Calculated properties

amorphous InGaZnO_x (In/Ga/Zn molar ratio 1/3/2), Ga atom (neighbours O at 1.82, 1.84 and 1.89 Å; nearest metal Ga at 2.88 Å; 1.65 Å from the defect) with the most spin in its sphere at an O vacancy (charge +1; the missing O was bonded to 1 In and 3 Ga; nearest metals Ga at 1.6 Å, Ga at 1.8 Å, Ga at 2.3 Å, In at 2.4 Å and Ga at 3.2 Å); LAK on r2SCAN geometries (remark: not checked against measurements; a learned potential made the glass; the isotropic part lacks core polarization; this form is never the stable one in HSE06); isotropic component of the ⁶⁹Ga hyperfine coupling tensor: 656 MHz; smallest-magnitude principal value of the ⁶⁹Ga hyperfine tensor: 599 MHz; intermediate-magnitude principal value of the ⁶⁹Ga hyperfine tensor: 608 MHz; principal ⁶⁹Ga hyperfine coupling constant of largest magnitude: 760 MHz
a-GaZnO (Ga:Zn = 5:1), Ga atom (neighbours O at 1.82, 1.84, 1.86 and 1.97 Å; nearest metal Ga at 3.08 Å; 4.47 Å from the defect) at an O vacancy holding one H (charge 0; as H on metal; the missing O was bonded to 3 Ga; nearest metals Ga at 1.8 Å, Ga at 2.0 Å, Ga at 2.1 Å, Ga at 3.2 Å and Ga at 3.4 Å); DFT (r2SCAN) (remark: not checked against measurements; a learned potential made the glass; it may ionize in a larger cell; this method's Ga and In couplings were 30 to 70% too small in two measured radicals; the isotropic part lacks core polarization; this form is never the stable one in HSE06); isotropic component of the ⁶⁹Ga hyperfine coupling tensor: 228 MHz; smallest-magnitude principal value of the ⁶⁹Ga hyperfine tensor: 225 MHz; intermediate-magnitude principal value of the ⁶⁹Ga hyperfine tensor: 226 MHz; principal ⁶⁹Ga hyperfine coupling constant of largest magnitude: 234 MHz
amorphous In-Ga oxide (In:Ga = 1:2), Ga atom (neighbours O at 1.85, 1.90, 1.99 and 2.03 Å; nearest metal Ga at 2.73 Å; 1.8 Å from the defect) at an O vacancy (charge +1; the missing O was bonded to 3 Ga; nearest metals Ga at 1.8 Å, Ga at 2.0 Å, Ga at 2.2 Å, In at 3.3 Å and Ga at 3.4 Å); HSE06 on r2SCAN geometries (remark: not checked against measurements; a learned potential made the glass; this method's Ga and In couplings were 30 to 70% too small in two measured radicals; the isotropic part lacks core polarization; this form is never the stable one in HSE06); isotropic component of the ⁶⁹Ga hyperfine coupling tensor: 874 MHz; smallest-magnitude principal value of the ⁶⁹Ga hyperfine tensor: 833 MHz; intermediate-magnitude principal value of the ⁶⁹Ga hyperfine tensor: 834 MHz; principal ⁶⁹Ga hyperfine coupling constant of largest magnitude: 955 MHz
amorphous In-Ga-Zn oxide (In:Ga:Zn = 1:4:1), Ga atom (neighbours O at 1.81, 1.88, 1.93 and 1.95 Å; H at 2.13 Å; nearest metal Ga at 2.86 Å; 2.13 Å from the defect) at interstitial H (charge 0; as H on metal; nearest metals Zn at 1.7 Å, Ga at 2.1 Å, Ga at 2.6 Å, Ga at 2.7 Å and Ga at 3.1 Å); HSE06 on r2SCAN geometries (remark: a learned potential made the glass; this method's Ga and In couplings were 30 to 70% too small in two measured radicals; the isotropic part lacks core polarization; this form is never the stable one in HSE06); isotropic component of the ⁶⁹Ga hyperfine coupling tensor: -99.0 MHz; smallest-magnitude principal value of the ⁶⁹Ga hyperfine tensor: -93.0 MHz; intermediate-magnitude principal value of the ⁶⁹Ga hyperfine tensor: -101 MHz; principal ⁶⁹Ga hyperfine coupling constant of largest magnitude: -102 MHz
amorphous InGaZnO_x (In/Ga/Zn molar ratio 4/1/1), Ga atom (neighbours O at 1.80, 1.84 and 1.85 Å; nearest metal Zn at 2.76 Å; 1.69 Å from the defect) with the most spin in its sphere at an O vacancy (charge +1; the missing O was bonded to 1 In, 1 Ga and 2 Zn; nearest metals Ga at 1.7 Å, Zn at 2.3 Å, In at 2.4 Å, Zn at 2.5 Å and Zn at 3.3 Å); LAK on r2SCAN geometries (remark: not checked against measurements; a learned potential made the glass; it may ionize in a larger cell; the isotropic part lacks core polarization; this form is never the stable one in HSE06); isotropic component of the ⁶⁹Ga hyperfine coupling tensor: 1332 MHz; smallest-magnitude principal value of the ⁶⁹Ga hyperfine tensor: 1272 MHz; intermediate-magnitude principal value of the ⁶⁹Ga hyperfine tensor: 1272 MHz; principal ⁶⁹Ga hyperfine coupling constant of largest magnitude: 1453 MHz
amorphous Ga₂O₃, Ga atom (neighbours O at 1.88, 1.88, 1.96 and 2.34 Å; H at 1.55 Å; nearest metal Ga at 2.99 Å; 1.55 Å from the defect) at an O vacancy holding one H (charge 0; as H on metal; the missing O was bonded to 3 Ga; nearest metals Ga at 1.7 Å, Ga at 1.9 Å, Ga at 2.5 Å, Ga at 3.3 Å and Ga at 3.3 Å); DFT (r2SCAN) (remark: not checked against measurements; a learned potential made the glass; this method's Ga and In couplings were 30 to 70% too small in two measured radicals; the isotropic part lacks core polarization; this form is never the stable one in HSE06); isotropic component of the ⁶⁹Ga hyperfine coupling tensor: 346 MHz; smallest-magnitude principal value of the ⁶⁹Ga hyperfine tensor: 331 MHz; intermediate-magnitude principal value of the ⁶⁹Ga hyperfine tensor: 332 MHz; principal ⁶⁹Ga hyperfine coupling constant of largest magnitude: 374 MHz
a-InGaO (In:Ga = 2:1), Ga atom (neighbours O at 1.82, 1.84, 1.85 and 1.88 Å; nearest metal In at 3.05 Å; 4.75 Å from the defect) at an O vacancy (charge +1; the missing O was bonded to 2 In and 2 Ga; nearest metals Ga at 1.8 Å, In at 2.5 Å, Ga at 2.6 Å, In at 2.8 Å and Ga at 3.4 Å); LAK on r2SCAN geometries (remark: not checked against measurements; a learned potential made the glass; it may ionize in a larger cell; the isotropic part lacks core polarization; this form is never the stable one in HSE06); isotropic component of the ⁶⁹Ga hyperfine coupling tensor: 111 MHz; smallest-magnitude principal value of the ⁶⁹Ga hyperfine tensor: 107 MHz; intermediate-magnitude principal value of the ⁶⁹Ga hyperfine tensor: 108 MHz; principal ⁶⁹Ga hyperfine coupling constant of largest magnitude: 118 MHz
InGaZnO₄ in a low-density amorphous state at 5.24 g/cm³, Ga atom (neighbours O at 1.84, 1.85, 1.89 and 2.03 Å; nearest metal In at 3.02 Å; 1.76 Å from the defect) at an O vacancy (charge +1; the missing O was bonded to 2 Ga and 1 Zn; nearest metals Ga at 1.8 Å, Ga at 1.8 Å, Zn at 2.2 Å, Ga at 3.2 Å and In at 3.4 Å); LAK on r2SCAN geometries (remark: not checked against measurements; a learned potential made the glass; the isotropic part lacks core polarization; this form is never the stable one in HSE06); isotropic component of the ⁶⁹Ga hyperfine coupling tensor: 522 MHz; smallest-magnitude principal value of the ⁶⁹Ga hyperfine tensor: 490 MHz; intermediate-magnitude principal value of the ⁶⁹Ga hyperfine tensor: 492 MHz; principal ⁶⁹Ga hyperfine coupling constant of largest magnitude: 582 MHz
amorphous InGaZnO_x (In/Ga/Zn molar ratio 2/2/1), Ga atom (neighbours O at 1.83, 1.93, 1.93, 2.00 and 2.09 Å; nearest metal In at 3.06 Å; 4.19 Å from the defect) at interstitial H (charge 0; as H on metal; nearest metals Zn at 1.7 Å, Ga at 1.9 Å, In at 2.9 Å, Ga at 3.1 Å and In at 3.1 Å); LAK on r2SCAN geometries (remark: a learned potential made the glass; the structure isn't a minimum in HSE06; the isotropic part lacks core polarization; this form is never the stable one in HSE06); isotropic component of the ⁶⁹Ga hyperfine coupling tensor: -35.2 MHz; smallest-magnitude principal value of the ⁶⁹Ga hyperfine tensor: -33.5 MHz; intermediate-magnitude principal value of the ⁶⁹Ga hyperfine tensor: -35.7 MHz; principal ⁶⁹Ga hyperfine coupling constant of largest magnitude: -36.2 MHz
amorphous InGaZnO_x (In/Ga/Zn molar ratio 1/1/4), Ga atom (neighbours O at 1.83, 1.83 and 1.87 Å; nearest metal Zn at 2.88 Å; 1.66 Å from the defect) with the most spin in its sphere at an O vacancy (charge +1; the missing O was bonded to 1 Ga and 2 Zn; nearest metals Ga at 1.7 Å, Zn at 1.9 Å, Zn at 2.8 Å, Ga at 3.3 Å and Zn at 3.4 Å); DFT (r2SCAN) (remark: not checked against measurements; a learned potential made the glass; this method's Ga and In couplings were 30 to 70% too small in two measured radicals; the isotropic part lacks core polarization; this form is never the stable one in HSE06); isotropic component of the ⁶⁹Ga hyperfine coupling tensor: 1257 MHz; smallest-magnitude principal value of the ⁶⁹Ga hyperfine tensor: 1193 MHz; intermediate-magnitude principal value of the ⁶⁹Ga hyperfine tensor: 1195 MHz; principal ⁶⁹Ga hyperfine coupling constant of largest magnitude: 1384 MHz
a-InGaO (In:Ga = 1:5), Ga atom (neighbours O at 1.77, 1.83 and 1.93 Å; H at 1.75 Å; nearest metal Ga at 3.14 Å; 1.75 Å from the defect) with the most spin in its sphere at an O vacancy holding two H (charge +1; as H2; the missing O was bonded to 1 In and 2 Ga; nearest metals Ga at 1.9 Å, Ga at 2.2 Å, In at 2.4 Å, Ga at 3.3 Å and Ga at 3.6 Å); DFT (r2SCAN) (remark: not checked against measurements; a learned potential made the glass; this method's Ga and In couplings were 30 to 70% too small in two measured radicals; the isotropic part lacks core polarization; this form is never the stable one in HSE06); isotropic component of the ⁶⁹Ga hyperfine coupling tensor: 1324 MHz; smallest-magnitude principal value of the ⁶⁹Ga hyperfine tensor: 1254 MHz; intermediate-magnitude principal value of the ⁶⁹Ga hyperfine tensor: 1257 MHz; principal ⁶⁹Ga hyperfine coupling constant of largest magnitude: 1460 MHz
amorphous In-Ga-Zn oxide (In:Ga:Zn = 2:1:2), Ga atom (neighbours O at 1.86, 1.86, 1.87 and 1.92 Å; H at 1.99 Å; nearest metal Zn at 2.89 Å; 1.99 Å from the defect) at interstitial H (charge 0; as H on metal; nearest metals Zn at 1.7 Å, Ga at 2.0 Å, In at 2.9 Å, In at 3.0 Å and Ga at 3.2 Å); HSE06 on r2SCAN geometries (remark: a learned potential made the glass; the structure isn't a minimum in HSE06; this method's Ga and In couplings were 30 to 70% too small in two measured radicals; the isotropic part lacks core polarization; this form is never the stable one in HSE06); isotropic component of the ⁶⁹Ga hyperfine coupling tensor: -140 MHz; smallest-magnitude principal value of the ⁶⁹Ga hyperfine tensor: -135 MHz; intermediate-magnitude principal value of the ⁶⁹Ga hyperfine tensor: -142 MHz; principal ⁶⁹Ga hyperfine coupling constant of largest magnitude: -144 MHz
amorphous InGaZnO_x (In/Ga/Zn molar ratio 3/1/2), metal with the most spin at an O vacancy (charge +1); LAK on r2SCAN geometries (remark: not checked against measurements; a learned potential made the glass; the isotropic part lacks core polarization; such forms are almost never the stable ones; some sites may ionize in a larger cell; some sites aren't minima in HSE06); isotropic ⁶⁹Ga hyperfine coupling (mean over 6 sites where that is Ga): 1435 MHz; isotropic ⁶⁹Ga hyperfine coupling (lowest of 6 sites where that is Ga): 532 MHz; isotropic ⁶⁹Ga hyperfine coupling (highest of 6 sites where that is Ga): 2732 MHz; scatter (1σ) of the isotropic ⁶⁹Ga hyperfine coupling (over 6 sites where that is Ga): 767 MHz
amorphous InGaZnO_x (In/Ga/Zn molar ratio 1/2/1), Ga atom (neighbours O at 1.87, 1.87, 1.90, 1.92 and 2.17 Å; nearest metal Zn at 3.08 Å; 4.19 Å from the defect) at an O vacancy (charge +1; the missing O was bonded to 3 Ga; nearest metals Ga at 1.7 Å, Ga at 2.7 Å, Ga at 3.2 Å, Zn at 3.3 Å and Zn at 3.4 Å); LAK on r2SCAN geometries (remark: not checked against measurements; a learned potential made the glass; the isotropic part lacks core polarization; this form is never the stable one in HSE06); isotropic component of the ⁶⁹Ga hyperfine coupling tensor: 57.4 MHz; smallest-magnitude principal value of the ⁶⁹Ga hyperfine tensor: 56.0 MHz; intermediate-magnitude principal value of the ⁶⁹Ga hyperfine tensor: 56.8 MHz; principal ⁶⁹Ga hyperfine coupling constant of largest magnitude: 59.2 MHz
a-GaZnO (Ga:Zn = 1:2), Ga atom (neighbours O at 1.82, 1.83 and 1.87 Å; nearest metal Zn at 2.84 Å; 1.81 Å from the defect) with the most spin in its sphere at an O vacancy (charge +1; the missing O was bonded to 2 Ga and 2 Zn; nearest metals Zn at 1.7 Å, Ga at 1.8 Å, Ga at 2.2 Å, Zn at 2.9 Å and Ga at 3.6 Å); DFT (r2SCAN) (remark: not checked against measurements; a learned potential made the glass; this method's Ga and In couplings were 30 to 70% too small in two measured radicals; the isotropic part lacks core polarization; this form is never the stable one in HSE06); isotropic component of the ⁶⁹Ga hyperfine coupling tensor: 1074 MHz; smallest-magnitude principal value of the ⁶⁹Ga hyperfine tensor: 1013 MHz; intermediate-magnitude principal value of the ⁶⁹Ga hyperfine tensor: 1022 MHz; principal ⁶⁹Ga hyperfine coupling constant of largest magnitude: 1188 MHz
a-GaZnO (Ga:Zn = 1:1), Ga atom (neighbours O at 1.87, 1.91, 1.93, 2.06 and 2.11 Å; nearest metal Zn at 2.91 Å; 2.4 Å from the defect) at an O vacancy holding one H (charge 0; as H on metal; the missing O was bonded to 2 Ga and 2 Zn; nearest metals Zn at 1.9 Å, Zn at 2.0 Å, Ga at 2.4 Å, Ga at 2.4 Å and Zn at 3.1 Å); HSE06 on r2SCAN geometries (remark: not checked against measurements; a learned potential made the glass; this method's Ga and In couplings were 30 to 70% too small in two measured radicals; the isotropic part lacks core polarization; this form is never the stable one in HSE06); isotropic component of the ⁶⁹Ga hyperfine coupling tensor: 52.0 MHz; smallest-magnitude principal value of the ⁶⁹Ga hyperfine tensor: 47.3 MHz; intermediate-magnitude principal value of the ⁶⁹Ga hyperfine tensor: 48.2 MHz; principal ⁶⁹Ga hyperfine coupling constant of largest magnitude: 60.6 MHz
amorphous InGaZnO_x (In/Ga/Zn molar ratio 3/2/1), Ga atom (neighbours O at 1.82, 1.82 and 1.87 Å; nearest metal In at 3.20 Å; 1.78 Å from the defect) with the most spin in its sphere at an O vacancy (charge +1; the missing O was bonded to 1 In and 2 Ga; nearest metals Ga at 1.8 Å, Ga at 2.1 Å, In at 2.6 Å, Ga at 3.3 Å and Zn at 3.6 Å); DFT (r2SCAN) (remark: not checked against measurements; a learned potential made the glass; it may ionize in a larger cell; this method's Ga and In couplings were 30 to 70% too small in two measured radicals; the isotropic part lacks core polarization; this form is never the stable one in HSE06); isotropic component of the ⁶⁹Ga hyperfine coupling tensor: 1629 MHz; smallest-magnitude principal value of the ⁶⁹Ga hyperfine tensor: 1571 MHz; intermediate-magnitude principal value of the ⁶⁹Ga hyperfine tensor: 1571 MHz; principal ⁶⁹Ga hyperfine coupling constant of largest magnitude: 1746 MHz
amorphous InGaZnO_x (In/Ga/Zn molar ratio 5/1/3), Ga atom (neighbours O at 1.82, 1.86 and 1.87 Å; nearest metal Zn at 2.63 Å; 1.84 Å from the defect) with the most spin in its sphere at an O vacancy (charge +1; the missing O was bonded to 2 In, 1 Ga and 1 Zn; nearest metals Ga at 1.8 Å, Zn at 2.0 Å, In at 2.5 Å, In at 3.0 Å and Ga at 3.5 Å); DFT (r2SCAN) (remark: not checked against measurements; a learned potential made the glass; this method's Ga and In couplings were 30 to 70% too small in two measured radicals; the isotropic part lacks core polarization; this form is never the stable one in HSE06); isotropic component of the ⁶⁹Ga hyperfine coupling tensor: 1294 MHz; smallest-magnitude principal value of the ⁶⁹Ga hyperfine tensor: 1221 MHz; intermediate-magnitude principal value of the ⁶⁹Ga hyperfine tensor: 1222 MHz; principal ⁶⁹Ga hyperfine coupling constant of largest magnitude: 1438 MHz
amorphous InGaZnO_x (In/Ga/Zn molar ratio 2/1/1), Ga atom (neighbours O at 1.84, 1.86 and 1.92 Å; nearest metal In at 3.00 Å; 1.65 Å from the defect) with the most spin in its sphere at an O vacancy (charge +1; the missing O was bonded to 1 In, 1 Ga and 1 Zn; nearest metals Ga at 1.6 Å, In at 2.3 Å, Zn at 2.6 Å, Ga at 3.4 Å and Zn at 3.5 Å); HSE06 on r2SCAN geometries (remark: not checked against measurements; a learned potential made the glass; this method's Ga and In couplings were 30 to 70% too small in two measured radicals; the isotropic part lacks core polarization; this form is never the stable one in HSE06); isotropic component of the ⁶⁹Ga hyperfine coupling tensor: 1871 MHz; smallest-magnitude principal value of the ⁶⁹Ga hyperfine tensor: 1796 MHz; intermediate-magnitude principal value of the ⁶⁹Ga hyperfine tensor: 1798 MHz; principal ⁶⁹Ga hyperfine coupling constant of largest magnitude: 2020 MHz
a-GaZnO (Ga:Zn = 2:1), Ga atom (neighbours O at 1.84, 1.86 and 1.88 Å; nearest metal Zn at 2.62 Å; 2.4 Å from the defect) with the most spin in its sphere at an O vacancy holding one H (charge 0; as H on metal; the missing O was bonded to 2 Ga and 1 Zn; nearest metals Zn at 1.8 Å, Ga at 1.8 Å, Ga at 2.4 Å, Ga at 3.0 Å and Ga at 3.3 Å); HSE06 on r2SCAN geometries (remark: not checked against measurements; a learned potential made the glass; this method's Ga and In couplings were 30 to 70% too small in two measured radicals; the isotropic part lacks core polarization; this form is never the stable one in HSE06); isotropic component of the ⁶⁹Ga hyperfine coupling tensor: 1798 MHz; smallest-magnitude principal value of the ⁶⁹Ga hyperfine tensor: 1728 MHz; intermediate-magnitude principal value of the ⁶⁹Ga hyperfine tensor: 1730 MHz; principal ⁶⁹Ga hyperfine coupling constant of largest magnitude: 1937 MHz
amorphous InGaZnO_x (In/Ga/Zn molar ratio 1/3/6), Ga atom (neighbours O at 1.82, 1.83, 1.84 and 1.86 Å; nearest metal Zn at 2.91 Å; 2.6 Å from the defect) at interstitial H (charge 0; as H on metal; nearest metals Zn at 1.7 Å, In at 2.3 Å, Zn at 2.5 Å, Ga at 2.6 Å and Ga at 3.2 Å); LAK on r2SCAN geometries (remark: a learned potential made the glass; the structure isn't a minimum in HSE06; the isotropic part lacks core polarization; this form is never the stable one in HSE06); isotropic component of the ⁶⁹Ga hyperfine coupling tensor: -23.1 MHz; smallest-magnitude principal value of the ⁶⁹Ga hyperfine tensor: -22.4 MHz; intermediate-magnitude principal value of the ⁶⁹Ga hyperfine tensor: -23.1 MHz; principal ⁶⁹Ga hyperfine coupling constant of largest magnitude: -23.8 MHz
amorphous Ga-Zn oxide (Ga:Zn = 1:5), Ga atom (neighbours O at 1.82, 1.84, 1.86 and 1.88 Å; nearest metal Zn at 2.80 Å; 2.32 Å from the defect) at an O vacancy (charge +1; the missing O was bonded to 1 Ga and 3 Zn; nearest metals Zn at 1.4 Å, Zn at 2.1 Å, Zn at 2.2 Å, Ga at 2.3 Å and Zn at 3.4 Å); LAK on r2SCAN geometries (remark: not checked against measurements; a learned potential made the glass; the isotropic part lacks core polarization; this form is never the stable one in HSE06); isotropic component of the ⁶⁹Ga hyperfine coupling tensor: -44.6 MHz; smallest-magnitude principal value of the ⁶⁹Ga hyperfine tensor: -43.0 MHz; intermediate-magnitude principal value of the ⁶⁹Ga hyperfine tensor: -45.2 MHz; principal ⁶⁹Ga hyperfine coupling constant of largest magnitude: -45.5 MHz
amorphous InGaZnO_x (In/Ga/Zn molar ratio 5/1/6), Ga atom (neighbours O at 1.82, 1.90, 1.94 and 1.96 Å; H at 1.78 Å; nearest metal Zn at 3.11 Å; 1.78 Å from the defect) at interstitial H (charge 0; as H on metal; nearest metals Ga at 1.8 Å, Zn at 2.6 Å, Zn at 2.7 Å, Ga at 2.7 Å and In at 3.1 Å); HSE06 on r2SCAN geometries (remark: a learned potential made the glass; this method's Ga and In couplings were 30 to 70% too small in two measured radicals; the isotropic part lacks core polarization; this form is never the stable one in HSE06); isotropic component of the ⁶⁹Ga hyperfine coupling tensor: -147 MHz; smallest-magnitude principal value of the ⁶⁹Ga hyperfine tensor: -118 MHz; intermediate-magnitude principal value of the ⁶⁹Ga hyperfine tensor: -159 MHz; principal ⁶⁹Ga hyperfine coupling constant of largest magnitude: -163 MHz
a-InGaO (In:Ga = 3:1), Ga atom (neighbours O at 1.81, 1.88 and 1.89 Å; nearest metal Ga at 3.29 Å; 1.84 Å from the defect) with the most spin in its sphere at an O vacancy (charge +1; the missing O was bonded to 2 In and 2 Ga; nearest metals Ga at 1.8 Å, Ga at 2.2 Å, In at 2.5 Å, In at 2.6 Å and In at 3.6 Å); DFT (r2SCAN) (remark: not checked against measurements; a learned potential made the glass; it may ionize in a larger cell; this method's Ga and In couplings were 30 to 70% too small in two measured radicals; the isotropic part lacks core polarization; this form is never the stable one in HSE06); isotropic component of the ⁶⁹Ga hyperfine coupling tensor: 2249 MHz; smallest-magnitude principal value of the ⁶⁹Ga hyperfine tensor: 2180 MHz; intermediate-magnitude principal value of the ⁶⁹Ga hyperfine tensor: 2182 MHz; principal ⁶⁹Ga hyperfine coupling constant of largest magnitude: 2383 MHz